Cs$_2$KP (Fm$\bar{3}$m, #225) by DFT-r2SCAN => elastic constant C11 12.14 GPa, elastic constant C12 14.80 GPa, elastic constant C44 12.79 GPa
RhV (Pm$\bar{3}$m, #221) by MACE-MPA-0 (machine-learned potential) (remark: doubtful: the cell is unstable against strain in DFT) => elastic constant C11 55.86 GPa, elastic constant C12 203.4 GPa, elastic constant C44 76.00 GPa
PtAu2Al (I-4m2) by DFT-PBEsol (remark: doubtful: the cell is unstable against strain in DFT) => elastic constant C11 158.6 GPa, elastic constant C12 258.3 GPa, elastic constant C13 163.1 GPa, elastic constant C33 242.1 GPa, elastic constant C44 35.80 GPa
Sn$_2$V$_2$Y (I4/mmm, #139) by DFT-PBEsol (remark: doubtful: the cell is unstable against strain in DFT) => elastic constant C11 95.85 GPa, elastic constant C12 119.9 GPa, elastic constant C13 82.10 GPa, elastic constant C33 197.6 GPa, elastic constant C44 52.60 GPa
LiZnGe (F-43m) by SevenNet-l3i5 (machine-learned potential) => elastic constant C11 35.32 GPa, elastic constant C12 44.83 GPa, elastic constant C44 -115.3 GPa
TaWPd2 (P4mm) by DFT-PBEsol (remark: doubtful: the cell is unstable against strain in DFT) => elastic constant C11 252.9 GPa, elastic constant C12 306.7 GPa, elastic constant C13 185.8 GPa, elastic constant C33 362.5 GPa, elastic constant C44 72.58 GPa
ordered KIn$_{0.5}$Ga$_{0.5}$S$_2$ (I$\bar{4}$, #82) by DFT-PBEsol (remark: doubtful: the cell is unstable against strain in DFT) => elastic constant C11 70.62 GPa, elastic constant C12 25.72 GPa, elastic constant C13 21.24 GPa, elastic constant C33 22.81 GPa, elastic constant C44 13.70 GPa
VBiSrBaO$_6$ (R3, #146) by LC-ωPBE (remark: doubtful: the cell is unstable against strain in DFT) => elastic constant C11 147.1 GPa, elastic constant C12 76.97 GPa, elastic constant C13 38.84 GPa, elastic constant C33 76.64 GPa, elastic constant C44 6.49 GPa
IrNaS$_2$ (R$\bar{3}$m, #166) by MACE-MPA-0 (machine-learned potential) => elastic constant C11 125.0 GPa, elastic constant C12 41.89 GPa, elastic constant C13 34.13 GPa, elastic constant C33 106.6 GPa, elastic constant C44 -10.31 GPa
Ba2Rh (P63mc) by PET-OMat-S (machine-learned potential) => elastic constant C11 29.04 GPa, elastic constant C12 10.06 GPa, elastic constant C13 7.11 GPa, elastic constant C33 -2.93 GPa, elastic constant C44 3.68 GPa
tetragonal Sr₂CuCoSi₂ (P-4m2, #115) by SevenNet-0 (machine-learned potential) => elastic constant C11 70.97 GPa, elastic constant C12 15.72 GPa, elastic constant C13 6.30 GPa, elastic constant C33 -16.99 GPa, elastic constant C44 6.49 GPa
La4Cd3Ga (R-3m) by PET-OMAD-S (machine-learned potential) => elastic constant C11 69.32 GPa, elastic constant C12 47.38 GPa, elastic constant C13 28.86 GPa, elastic constant C33 91.10 GPa, elastic constant C44 2.39 GPa
Zn$_2$Pt$_4$HfMg (P4/mmm, #123) by MACE-MPA-0 (machine-learned potential) => elastic constant C11 266.9 GPa, elastic constant C12 81.74 GPa, elastic constant C13 132.3 GPa, elastic constant C33 290.3 GPa, elastic constant C44 66.69 GPa
ZnPtRhY (F$\bar{4}$3m, #216) by DFT-PBEsol (remark: doubtful: the cell is unstable against strain in DFT) => elastic constant C11 128.1 GPa, elastic constant C12 155.7 GPa, elastic constant C44 47.64 GPa
Al$_5$PtCu$_4$ (P4/mmm, #123) by PET-MAD-S 1.6 (machine-learned potential) => elastic constant C11 119.5 GPa, elastic constant C12 126.5 GPa, elastic constant C13 118.7 GPa, elastic constant C33 171.4 GPa, elastic constant C44 87.80 GPa
SnCuAuMg (F$\bar{4}$3m, #216) by PET-OMat-S (machine-learned potential) (remark: doubtful: the cell is unstable against strain in DFT) => elastic constant C11 63.70 GPa, elastic constant C12 79.53 GPa, elastic constant C44 8.46 GPa